Computed values

HgGaSe2 (space group R-3m, #166) / PET-OMAD-S (machine-learned potential) / elastic constant C44: 21.46 GPa / Poisson's ratio (Hill average): 0.344 / longitudinal speed of sound in a polycrystal: 3.403 km/s / transverse speed of sound in a polycrystal: 1.660 km/s / elastic Debye temperature: 200.4 K